First-principles data

| compound | space group | case | theory | remark | ballistic conductance per area (across the (001) plane) [×10¹⁵ S/m²] | ballistic conductance per area (across the (100) plane) [×10¹⁵ S/m²] | ballistic conductance per area (across the (010) plane) [×10¹⁵ S/m²] | ballistic conductance per area (across the (110) plane) [×10¹⁵ S/m²] | ballistic conductance per area (across the (101) plane) [×10¹⁵ S/m²] | ballistic conductance per area (across the (011) plane) [×10¹⁵ S/m²] |
|---|---|---|---|---|---|---|---|---|---|---|
| Pt3Ge2 | Cmcm | - | RPBE | not checked against measurements; the lattice has imaginary phonons at 295 K in one or more functionals | 0.509 | 0.702 | 0.453 | 0.683 | 0.661 | 0.490 |
| Lu2Ni2In | Cmmm | with the a axis shorter than b | TASK | not checked against measurements | 0.550 | 0.642 | 0.309 | 0.633 | 0.691 | 0.554 |